{"formula": "CoNi4Ru2Al4", "sg": "P3m1", "xc": "PET-OMat-S (machine-learned potential)", "bulk modulus B0 [GPa]": 165}
{"formula": "Ti4CuNi", "sg": "P4/mmm", "case": "under 4 GPa pressure", "xc": "rVV10", "density of states within about 0.2 eV of the Fermi energy [states/eV per atom]": 0.621}
{"formula": "Al4InGaN2", "sg": "P-6m2", "xc": "HSE06", "remark": "without LO-TO splitting", "highest-frequency Γ mode without LO–TO splitting [cm⁻¹]": 500}
{"formula": "Cd3HgTe4", "sg": "Pc", "xc": "PET-OMat-S (machine-learned potential)", "energy relative to the ordered I-42m structure [meV per atom]": -0.425}
{"formula": "Ag4Pt4Bi", "sg": "I4/mmm", "xc": "PBEsol", "C33 [GPa]": 193.0, "C44 [GPa]": 47.16, "Poisson's ratio (Hill)": 0.394, "polycrystalline longitudinal elastic wave velocity vl [km s⁻¹]": 3.648, "transverse elastic wave velocity in the polycrystal [km s⁻¹]": 1.527, "Debye temperature from elastic wave velocities [K]": 200.9}
{"formula": "WCoGe", "sg": "Pnma", "xc": "SevenNet-l3i5 (machine-learned potential)", "remark": "doubtful: it relaxed to a cell whose proportions differ from the given one's by over 8%", "lowest zone-center optical phonon frequency (negative if imaginary) [cm⁻¹]": 66.26}
{"formula": "Ga2Al3AsSb4", "sg": "Cm", "xc": "LDA", "remark": "doubtful: it includes the strain energy of another functional's geometry", "E_form [eV per atom]": -0.18}
{"formula": "Zn2Hg2STe3", "sg": "P3m1", "xc": "r²SCAN", "cell volume per atom [Å³ per atom]": 29.6}
{"formula": "MgHg3Se4", "sg": "C2/m", "xc": "HSE06", "cell volume per atom [Å³ per atom]": 24.7}
{"formula": "Pt10CuNi", "sg": "P2/m", "xc": "PBEsol", "density of states within about 0.4 eV of the Fermi energy [states/eV per atom]": 1.083, "spin polarisation in the vicinity of the Fermi level [%]": -7.42, "largest atomic spin magnetic moment [μB]": 0.693}
{"formula": "Ni2AuIn", "sg": "Pm-3m", "xc": "r²SCAN", "cell volume per atom [Å³ per atom]": 14.4}
{"formula": "famatinite-type In3GaAs4", "xc": "BEEF-vdW", "E_form [eV per atom]": -0.25}